Calculated properties

Al2SiSe (I-42d) was studied in r2SCAN + SOC, where its undoped Seebeck coefficient (a, 900 K) equals -262 μV/K and its undoped Seebeck coefficient (c, 900 K) equals -194 μV/K.